When the Ni-In pair (Ni_{i}–In_{Si}) in elemental silicon (charge -1, atom: Ni with 6 Si at 2.32 to 2.37 Å and 1 In at 3.07 Å, part of the defect) is calculated with r2SCAN ΔSCF (remark: such values missed their lab check, which had only other elements; one k-point can split like atoms by about 0.3 eV), the Ni 2p BE shift referenced to the Ni_i defect with charge 0 is -0.38 eV, the Ni 2p initial-state CLS vs. Ni_i (q = 0) is -0.32 eV and the final-state screening term in ΔEB(Ni 2p) relative to Ni_i(q = 0) is -0.06 eV.